First-principles data

When Lu2Si2O7 [P43212] is calculated with DFT (r2SCAN), the static permittivity is 9.4. When Zn4TeSSe2 [Pm] is calculated with DFT-PBEsol (remark: doubtful), the static permittivity is 10.4. We ran DFT-PBEsol on rock salt SrPo and found that its static permittivity is 12.6. When ScAlInGaO6 [R3] is calculated with DFT-PBEsol, the static permittivity is 15.1. We ran DFT-PBEsol on chernovite-(Y) (YAsO4) and found that its static permittivity is 9.9. We ran DFT-PBEsol on Li2TlAsSe2S2 [Fmm2] (remark: doubtful) and found that its static permittivity is 14.7. When Na4OBr2 [I4/mmm] is calculated with DFT-PBEsol, the static permittivity is 9.1. When CsUO3Cl [P21/m] is calculated with DFT (r2SCAN), the static permittivity is 9.6.